{"compound": "Ba2AgBi", "space_group": "Fm-3m, #225", "method": "r2SCAN", "magnetic moment [μ_B/atom]": 0.00}
{"compound": "NaRhGeO4", "space_group": "Pmmn, #59", "method": "r2SCAN", "magnetic moment [μ_B/atom]": 0.00}
{"compound": "Tl2Ti2GeMoO10", "space_group": "Pna21, #33", "method": "r2SCAN+U", "magnetic moment [μ_B/atom]": 0.00}
{"compound": "Sc3Ru4Sn", "space_group": "R3, #146", "method": "r2SCAN", "magnetic moment [μ_B/atom]": 0.00}
{"compound": "SbSiSe3", "space_group": "R-3, #148", "method": "r2SCAN+rVV10", "magnetic moment [μ_B/atom]": 0.00}
{"compound": "Er10Bi2Pt2Sn7Ge3O42", "space_group": "C2/m, #12", "method": "r2SCAN", "remark": "4f moments left out", "magnetic moment [μ_B/atom]": 0.00}
{"compound": "Ta3B2", "space_group": "P4/mbm, #127", "method": "r2SCAN", "magnetic moment [μ_B/atom]": 0.00}
{"compound": "Cu2Ga2SeS3", "space_group": "C2, #5", "method": "r2SCAN+rVV10", "magnetic moment [μ_B/atom]": 0.00}
{"compound": "Ag2ZnSiS4", "space_group": "Pc, #7", "method": "r2SCAN+rVV10", "magnetic moment [μ_B/atom]": 0.00}
{"compound": "Al(CO3)F", "space_group": "P-6", "method": "r2SCAN+rVV10", "magnetic moment [μ_B/atom]": 0.00}
{"compound": "CaNi3O6", "space_group": "Cmmm, #65", "method": "r2SCAN", "magnetic moment [μ_B/atom]": 0.00}
{"compound": "PtTe2", "space_group": "R-3m", "method": "r2SCAN+rVV10", "magnetic moment [μ_B/atom]": 0.00}
{"compound": "CoMoO3(SeO3)·H2O", "space_group": "P-1, #2", "method": "r2SCAN+U", "magnetic moment [μ_B/atom]": 0.00}
{"compound": "TiFe3Si2", "space_group": "P-3m1, #164", "method": "r2SCAN", "magnetic moment [μ_B/atom]": 0.00}
{"compound": "HgSn2As2", "space_group": "Pnnm, #58", "method": "r2SCANh", "magnetic moment [μ_B/atom]": 0.00}
{"compound": "Cs2Co3CuAs4", "space_group": "C222", "method": "r2SCAN", "magnetic moment [μ_B/atom]": 0.00}
{"compound": "NbAl5", "space_group": "R32, #155", "method": "PBEsol", "magnetic moment [μ_B/atom]": 0.00}
{"compound": "ZrAsTe", "space_group": "C2/m, #12", "method": "r2SCAN", "magnetic moment [μ_B/atom]": 0.00}
{"compound": "TiSiTe", "space_group": "P-3m1, #164", "method": "optB86b-vdW", "magnetic moment [μ_B/atom]": 0.00}
{"compound": "Ag2MgSiTe4", "space_group": "I-42m, #121", "method": "r2SCAN", "magnetic moment [μ_B/atom]": 0.00}
{"compound": "ScGeTe", "space_group": "P4/nmm, #129", "method": "r2SCAN", "magnetic moment [μ_B/atom]": 0.00}
{"compound": "Rb2Ba2ZrSb2Te2", "space_group": "C2/c, #15", "method": "r2SCAN", "magnetic moment [μ_B/atom]": 0.00}
{"compound": "Na3OI", "space_group": "Pnma, #62", "method": "r2SCAN", "magnetic moment [μ_B/atom]": 0.00}
{"compound": "CdZn2As2", "space_group": "P42/nmc, #137", "method": "r2SCAN+rVV10", "magnetic moment [μ_B/atom]": 0.00}
{"compound": "MgSiXe4F14", "space_group": "I4", "method": "r2SCAN+rVV10", "magnetic moment [μ_B/atom]": 0.00}
{"compound": "RhVO4", "space_group": "Cmcm", "method": "r2SCAN", "magnetic moment [μ_B/atom]": 0.00}
{"compound": "SrCd3O4", "space_group": "R-3c", "method": "PBE0", "magnetic moment [μ_B/atom]": 0.00}
{"compound": "CsFe4Se4", "space_group": "Amm2, #38", "method": "r2SCAN", "magnetic moment [μ_B/atom]": 0.00}
{"compound": "Fe3Ni2Pt6Sn2", "space_group": "I-43m, #217", "method": "r2SCAN", "magnetic moment [μ_B/atom]": 0.88}
{"compound": "LiBaIr", "space_group": "P-6m2, #187", "method": "r2SCAN", "magnetic moment [μ_B/atom]": 0.00}
{"compound": "BaPb2O", "space_group": "P4/nmm, #129", "method": "r2SCAN+rVV10", "magnetic moment [μ_B/atom]": 0.00}
{"compound": "Tb2MgCu6Al9", "space_group": "P6/mmm, #191", "method": "PBEsol", "remark": "4f moments left out", "magnetic moment [μ_B/atom]": 0.00}